DFT results

[rev-vdW-DF2//r2SCAN+rVV10] HCl-covered Si(110):H (one H atop each top-layer Si atom, 3.2 adsorbed HCl per nm²), removal of one surface atom as SiCl2(g), 1.25 nm² cell (remark: not checked against measurements; a rebuilt layer, which a real surface needn't reach; an upper bound): minimum removal energy over the sites sampled, any ligands coming from the surface = 1.57 eV